First-principles data

Crystal & Symmetry & System & Functional & Remark & Result \\
\hline
TaRhCo$_{4}$ & F$\bar{4}$3m & substitutional Mo impurity at the Ta site, site fraction 1/4 & DFT-r2SCAN & doubtful & lattice constant a 6.647 Å; mean distance from the doped site to its 16 nearest neighbours 2.771 Å; change in volume per atom -0.500 % \\
Y$_{2}$Pt$_{5}$Cu$_{5}$ & Pmmm & neutral H interstitial, simulation box of 24 atoms & DFT-r2SCAN & - & density of states within about 0.4 eV of the Fermi level 0.342 states/eV per atom \\
BaMgAg & I4/mmm & - & N12 & - & volume 31.6 Å³ per atom \\
Y$_{6}$Al$_{2}$C(1 1 1) surface & Fm$\bar{3}$m & 5.5 Å thick & DFT-HSE06 & - & work function 3.70 eV \\
BiSeI & P2$_{1}$/m & substitutional Br impurity at the I site, site fraction 1/8 & r2SCAN+D3(BJ) & - & lattice constant a 6.763 Å; lattice constant b 4.213 Å; lattice constant c 7.504 Å; mean distance from the doped site to its 3 nearest neighbours 3.115 Å; change in volume per atom -1.252 % \\
Y$_{2}$Te$_{3}$(0 1 0) surface & Fddd & 12.1 Å thick & HISS & - & electron affinity 3.94 eV \\
Mo$_{2}$SSe$_{2}$Te & C2/m & - & rVV10 & - & bulk modulus 47 GPa \\
Hf$_{2}$TiTe$_{6}$ & P$\bar{3}$m1 & neutral missing Te atom (site 1 of 3), simulation box of 36 atoms & r2SCAN+D3(BJ) & - & density of states within about 0.4 eV of the Fermi level 0.390 states/eV per atom \\